{"formula": "AlGdPt", "sg": "Pnma", "xc": "r2SCAN meta-GGA", "mean Bader basin volume (Gd) [Å³]": 17.3, "mean Bader basin volume (Pt) [Å³]": 33.0, "mean Bader basin volume (Al) [Å³]": 9.6}
{"formula": "La4O7S3Si2", "sg": "I41/amd", "xc": "r2SCAN meta-GGA", "mean Bader basin volume (La) [Å³]": 18.9, "mean Bader basin volume (Si) [Å³]": 2.8, "mean Bader basin volume (O) [Å³]": 14.2, "mean Bader basin volume (S) [Å³]": 28.7}
{"formula": "AsSeTi", "sg": "Immm", "xc": "r2SCAN meta-GGA", "mean Bader basin volume (Ti) [Å³]": 9.9, "mean Bader basin volume (As) [Å³]": 21.3, "mean Bader basin volume (Se) [Å³]": 23.0}
{"formula": "F6FeGaLi", "sg": "P42nm", "xc": "r²SCAN+U", "mean Bader basin volume (Li) [Å³]": 3.0, "mean Bader basin volume (Fe) [Å³]": 9.6, "mean Bader basin volume (Ga) [Å³]": 6.5, "mean Bader basin volume (F) [Å³]": 13.3}
{"formula": "Ho2Cu2In", "sg": "P4/mbm", "xc": "r2SCAN meta-GGA", "mean Bader basin volume (Ho) [Å³]": 17.1, "mean Bader basin volume (Cu) [Å³]": 20.2, "mean Bader basin volume (In) [Å³]": 28.0}
{"formula": "BCuNi3Sc", "sg": "P6/mmm", "xc": "r2SCAN meta-GGA", "mean Bader basin volume (Sc) [Å³]": 10.9, "mean Bader basin volume (Ni) [Å³]": 12.7, "mean Bader basin volume (Cu) [Å³]": 13.6, "mean Bader basin volume (B) [Å³]": 7.5}
{"formula": "Ag2O7SrTa2", "sg": "Immm", "xc": "r2SCAN meta-GGA", "mean Bader basin volume (Ag) [Å³]": 19.0, "mean Bader basin volume (Sr) [Å³]": 15.4, "mean Bader basin volume (Ta) [Å³]": 9.1, "mean Bader basin volume (O) [Å³]": 13.6}
{"formula": "TiCoPdAl", "sg": "F-43m", "xc": "r2SCAN meta-GGA", "mean Bader basin volume (Ti) [Å³]": 9.6, "mean Bader basin volume (Co) [Å³]": 16.2, "mean Bader basin volume (Pd) [Å³]": 22.0, "mean Bader basin volume (Al) [Å³]": 7.7}
{"formula": "nickel digermanide", "sg": "Cmce", "xc": "r2SCAN meta-GGA", "mean Bader basin volume (Ni) [Å³]": 12.1, "mean Bader basin volume (Ge) [Å³]": 16.2}
{"formula": "Zr2Rh5Si3", "sg": "Cmc21", "xc": "r2SCAN meta-GGA", "mean Bader basin volume (Zr) [Å³]": 12.8, "mean Bader basin volume (Rh) [Å³]": 17.6, "mean Bader basin volume (Si) [Å³]": 11.8}
{"formula": "InPO4·H2O", "sg": "P-1", "xc": "r2SCAN meta-GGA", "mean Bader basin volume (In) [Å³]": 11.4, "mean Bader basin volume (H) [Å³]": 1.5, "mean Bader basin volume (P) [Å³]": 2.8, "mean Bader basin volume (O) [Å³]": 15.1}
{"formula": "Li2SO4·H2O", "sg": "P21", "xc": "r2SCAN meta-GGA", "mean Bader basin volume (Li) [Å³]": 3.1, "mean Bader basin volume (H) [Å³]": 2.0, "mean Bader basin volume (S) [Å³]": 3.5, "mean Bader basin volume (O) [Å³]": 17.7}